Computed values

Ni-Ag-Cu compound Ni4Ag5Cu in P4/mmm / EAM (force field) / bulk modulus B0: 124 GPa
KNa2AgO2 in I4/mmm / HSE06 / calculated Eg^dir: 3.609 eV
W2Ta2S5Te3 in P3m1 / LDA (VWN) / electronic density of states near the Fermi level (within about 0.4 eV): 0.469 states/eV per atom
LaCrB4 (lanthanum chromium boride) in Cmmm / OFR2 / ΔHf: -0.50 eV per atom
CuCPS in R3m / r2SCAN / ΔHf: 0.46 eV per atom
Ti-Rh-Cu compound TiRhCu2 in I4/mmm, -3% [100] uniaxial strain / PBEsol / volume: 12.7 Å^3/atom
SrAu2Ga2 in P4/nmm, at 4 GPa / LDA / volume: 19.6 Å^3/atom
Ga2Se2Te in I41md / GW (G0W0 from HSE06) / calculated Eg^dir: 3.264 eV
Cr-Pt-Au compound Cr3PtAu4 in P2/m, uniaxial strain ∥ [100]: +2.4%, transverse dimensions constant / r2SCAN / magnetic moment: 0.00 μ_B/atom
stannite Cu2ZnGeTe4, +1% (110) biaxial strain, out-of-plane dimension fixed / PET-OMAD-S (machine-learned potential) / ΔE vs. the undeformed cell: 2.084 meV per atom / average in-plane stress (σxx + σyy)/2 (tensile > 0): 1.195 GPa
CdAlBr5 (cadmium aluminum bromide) in Immm / r2SCAN / volume: 30.3 Å^3/atom
Ti3VS3Se5 in P3m1, +3% uniaxial strain along [1-100] / BEEF-vdW / magnetic moment: 0.09 μ_B/atom